Computed values

BaSrHfTiO$_{6}$ (#25); r2SCAN meta-GGA (remark: doubtful: the cell and its end members may not have kept one structure); ΔH$_{mix}$ relative to BaSrTi$_{2}$O$_{6}$ (P4mm) and BaSrHf$_{2}$O$_{6}$ (P4mm) 4.356 meV/atom